Computed values

r2SCAN meta-GGA run on Pb2SrCaTi4O12 in I4/mmm, on the lattice of Ba2SrCaTi4O12 finished: computed band gap E_g = 2.39 eV